{"compound": "α-cristobalite SiO2(101) with 4.9 single silanols per nm², then modified (added HCl: 0.6 per nm²)", "system": "recoil ejection of SiCl from the surface, kick along the outward normal to the group SiCl as a whole, which has 3 Si-O bonds to the surface and whose Si lies 3.51 Å below the highest atom, 1.63 nm² cell at 0 K, one trajectory after a recoil of 41.5 eV", "method": "r2SCAN molecular dynamics", "E_kin,⊥(SiCl) at t = 4.82 fs [eV]": 38.63, "E_kin,⊥(SiCl) at t = 9.72 fs [eV]": 33.02, "E_kin,⊥(SiCl) at t = 14.73 fs [eV]": 27.95, "E_kin,⊥(SiCl) at t = 20.75 fs [eV]": 24.56, "E_kin,⊥(SiCl) at t = 26.05 fs [eV]": 22.78, "E_kin,⊥(SiCl) at t = 32.43 fs [eV]": 21.21}